DFT results

[HSE06 at r2SCAN's lattice] ferroelectric orthorhombic HfO₂, pair made of Si replacing Hf and the Hf vacancy, charge -4, C1 symmetry: length of the shortest Si–O bond at the defect center = 1.580 Å
[r2SCAN+rVV10] amorphous-phase LaAlO₃, one Kr atom, at one cell's bottleneck, centred 1.93 Å from the nearest atom of the undisturbed glass, closest contact Kr to O 2.66 Å (remark: a learned potential made the glass; bonds of the glass change): distance covered in the barrier-crossing hop = 0.8 Å, largest shift in position of a glass atom from before to after the hop = 2.9 Å, Em of that single hop from its higher-energy site (coarser settings) = 0.71 eV, migration energy Em for that individual jump from its deeper side, computed with coarser settings = 0.88 eV
[r2SCAN+rVV10] O-deficient orthorhombic Pca2_1 Hf₀.₇₅Zr₀.₂₅O₂ with uncompensated vacancies on 6.25% of the O sites, stress-free, one quasi-random Hf24Zr8O60 cell, lowest unconstrained path found for polarization reversal in 32 formula units (remark: not checked against measurements; the saddle is unconfirmed; a path that begins at a vacancy wasn't tried): ferroelectric switching barrier = 59.2 meV per formula unit
[r2SCAN+rVV10] initially clean GaAs(110) after adsorption of 26.6 O atoms per nm², 1.35 nm² cell (remark: a rebuilt layer, which a real surface needn't reach): total number of ruptured back bonds in the cell = 45
[r2SCAN+rVV10] α-cristobalite SiO2(101) with 4.9 NH2 per nm², etch step (*O)SiF3 + HF(g) + H2O(g) → *OH + H2O(g) + SiF4(g) (HF breaking the last Si-O back bond, with H2O as the proton's relay; once the site has reacted with 2 HF), 1.63 nm² cell (remark: the saddle covers only a later part of the step; the surface is metastable, as it has a lower form; charges from the smooth valence density): partial charge (Bader) on the reacting silicon at the transition state = 3.30 e, partial charge (Bader) on the reacting fluorine at the transition state = -0.85 e
[HSE06 at r2SCAN's lattice] corundum (Al₂O₃), pair made of Si replacing Al and interstitial O, charge +1, C1 symmetry, local vibrational mode: the highest of 2, an asymmetric O-O-Si stretch (remark: its lab check passed, but had no case like this): harmonic vibrational frequency = 1246 cm-1
[rev-vdW-DF2] Si-terminated TaSi₂(101̄2) with 11.8 Si per nm² preadsorbed plus adsorbed atomic Cl, 1.53 nm² cell: Bader charge on the adsorbate (net) = -0.73 e, ΔΦ (after minus before adsorption) = 0.10 eV, harmonic ν_max of the adsorbate = 331 cm-1
[hybrid DFT (HSE06)] cation-anion co-doped m-Hf₀.₅Zr₀.₅O₂ (P21/c), Al on 6.25% of cation sites, F on 3.12% of anion sites, stress-free, one quasi-random Hf15Zr15Al2O62F2 cell (remark: not checked against measurements): calculated band gap Eg (counting any defect levels) = 5.54 eV
[LDA on r2SCAN+rVV10 geometries] a shorted capacitor of polar (Pca21) Hf0.5Zr0.5O2 (001) between Pd(110) electrodes, 8 cation planes thick, ordered alloy, fcc Pd strained to fit the film, abrupt single-domain model, polarization counted from cubic fluorite (remark: the same calculation in HSE06 missed its lab check; an electrode reconstructed): electron barrier Φe at the interface with negative bound polarization charge = 2.18 eV, conduction-band offset from the electrode Fermi level (P toward the interface) = 2.65 eV, hole injection barrier at the electrode from which the polarization points away = 1.81 eV, hole Schottky barrier height with polarization pointing toward the interface = 1.33 eV
[DFT (PBEsol)] bare tungsten (110) substrate, band of the symmetric W-F stretch of F bonded to two W (mixed with the W-F stretch of F bonded to Mo and W; one mode per cell) at the reacting site after the step MoF6 → MoF5* + F*, 1.1 nm² cell (remark: the product may have lower forms): d_avg of the bonds involved in the stretching mode = 2.110 Å
[r2SCAN+rVV10] SiOCN glass (H atomic fraction 11%, model stoichiometry Si₄₀O₄₀N₁₈C₁₀H₁₄), reaction Si-C + CH3OH → Si-OCH3 + H-C of one molecule with one Si-C bond, at one 1.88 Å bond picked as typical, with the attacked Si bonded to 2 O, 1 N and 1 C, and the leaving C to 2 H and 2 Si at angles of 106°, 106° and 129° to the bond, with the molecule beside it, before it reacts (remark: the glass is a bond-switching model): distance of the departing carbon atom from the attacked silicon atom = 1.89 Å, d(Si–O) between the attacked atom and the O from the molecule = 5.07 Å, distance of the transferred hydrogen atom from the molecule's oxygen atom = 0.97 Å, leaving C–transferred H separation = 5.69 Å
[HSE06 on r2SCAN geometries] amorphous In-Zn oxide (In:Zn = 1:5), O atom (bonded to 2 In and 2 Zn at 1.93 to 2.24 Å), defect-free, quenched sample 4 (remark: such values missed their lab check; a learned potential made the glass; the sign means little, as η is near 1): ¹⁷O C_Q = -3.34 MHz
[DFT (r2SCAN)] R3m-phase InGaZnO₄ doped on the Zn site at Sb/(Sb + Zn) = 25 at.% (3.1×10²¹ Sb atoms/cm³), crystal with Ga and Zn in separate layers, periodic array of neutral dopants, at the undoped r2SCAN lattice, site symmetry 1, no spin-orbit coupling (remark: the same calculation in HSE06 missed its lab check; the host is distorted throughout the cell; another form is close in energy, and other methods may prefer it): calculated band gap change of the undoped host at the same electron concentration in a jellium background = -0.003 eV, increase in the optical gap ΔEg,opt (undoped host, equal electron density in jellium) = 1.999 eV, optical mass m_opt with the donors replaced by host atoms and jellium at the same free-electron count = 0.656 m₀, bare free-carrier plasmon energy of the impurity-free host with the same number of added electrons in jellium = 2.54 eV
[hybrid DFT (HSE06)] rutile GeO₂ (P4₂/mnm), Cu replacing Ge, charge 0, spin 3/2, about Cs symmetry, nucleus: O with 2 Ge at 1.97 to 2.02 Å and 1 Cu at 1.98 Å, 1.98 Å from the atom with the most spin: isotropic ¹⁷O hyperfine constant A_iso = -33.3 MHz, anisotropic ¹⁷O hyperfine coupling constant b (A∥ = a + 2b) = -39.0 MHz, e²qQ/h for ¹⁷O = -11.1 MHz, EFG asymmetry parameter η = 0.22, site spin magnetisation (Voronoi-cell integration) = 0.915 electrons, s-projected spin magnetization within the atom's PAW sphere = 0.018 electrons
[LAK on r2SCAN geometries] a-InGaZnO₄ (cooling rate 3 K/ps), In atom (neighbours O at 2.13, 2.16, 2.18 and 2.19 Å; H at 1.78 Å; nearest metal Zn at 3.13 Å; 1.78 Å from the defect) at interstitial H (charge -1; as H on metal; nearest metals In at 1.8 Å, Zn at 2.5 Å, Ga at 2.9 Å, In at 3.1 Å and Ga at 3.1 Å) (remark: such values missed their lab check, which had only other elements; a learned potential made the glass; usually not the lowest form at this charge; includes a lasting rearrangement of the glass; the sign means little, as η is near 1): ¹¹⁵In quadrupole coupling C_Q (eQV_zz/h) = 386 MHz, EFG asymmetry parameter η = 0.94
[DFT (r2SCAN)] intergranular diffusion of Hf along the Σ5 (210)[001] symmetrical tilt boundary in fcc Cu (remark: this method missed its lab check): segregation energy relative to the most stable site in bulk Cu (negative = favourable) = -1.22 eV
[DFT (r2SCAN)] oxygen vacancy (V_O) in amorphous indium zinc oxide with In:Zn = 1:2, 156-atom sample no. 5 (remark: a learned potential made the glass; not checked against measurements; the RPA puts such levels lower in energy; the neutral vacancy may ionise in a larger cell): CTL (+2/0) depth from the CBM, most stable site at each charge = -0.52 eV
[r2SCAN on HSE06 geometries] 4H-CSi, pair made of As replacing Si and Cl replacing C, 4H polytype, charge -1, spin 1/2, on the hexagonal site of C and the hexagonal site of Si, about C1 symmetry, nucleus: C with 4 Si at 1.84 to 1.89 Å, 1.84 Å from the atom with the most spin: site spin magnetisation (Voronoi-cell integration) = 0.032 electrons
[r2SCAN+rVV10//rev-vdW-DF2] surface reaction SiH₃N(CH₃)₂(a) → N(CH₃)₂(a) + SiH₃(a) on (Sc,Si)-terminated ScSi(010) in the c < a < b axis convention (remark: not checked against measurements): reaction energy at infinite separation of the adsorbed species = -0.09 eV
[optB88-vdW//rev-vdW-DF2] CH₃CH₂I* → C₂H₅* + I* on Rh(111) at an hfac precoverage of 1.3 nm⁻², 1.57 nm² cell, hfac: hexafluoroacetylacetonate (remark: not checked against measurements): reaction energy at infinite separation of the adsorbed species = -1.20 eV
[optB88-vdW on rev-vdW-DF2 geometries] adsorbate-free Ru(0001) surface, ordered monolayer of the amine C10H6F17N (R-NH2 → RNH2*, R = 1H,1H,2H,2H-perfluorodecyl), 2.65 molecules per nm², 1 per cell (remark: this kind of calculation missed its lab check; such changes were mostly too negative; noisy by about 0.05 eV): work function shift relative to the uncoated surface = -1.28 eV
[HSE06 on r2SCAN geometries] non-crystalline In–Ga–Zn oxide with [In]:[Ga]:[Zn] = 1:1:4, In atom (bonded to 5 O at 2.08 to 2.22 Å), defect-free, quenched sample 5 (remark: such values missed their lab check, which had only other elements; a learned potential made the glass): ¹¹⁵In quadrupole coupling C_Q (eQV_zz/h) = -220 MHz
[ωB97M-V/SMD//B3LYP-D4] second intermediate in the aqueous cleavage of the Si-N bond of Si(NH2)(OH)2-NH2 (a cluster model of silicon nitride) by HF with H3PO4, 3 further explicit waters, etchant at 1 mol/L, its parts already together, associative path; at this point: adduct: bond order (Wiberg) of the Si–N linkage to the departing fragment = 0.46, IAO partial charge of the central Si = 1.83 e, q_IAO(leaving N) = -0.77 e, Wiberg bond index (WBI) for the new Si-F bond = 0.50
[r2SCAN-D4//ωB97X-D3(BJ)] vapor-phase conversion of MoHF₅ and SiH₄ into MoH₂F₄ and SiH₃F by exchange of ligands (remark: not checked against measurements; a species has a lower, rearranged form): ΔH_rxn at 298 K = -46.2 kJ mol⁻¹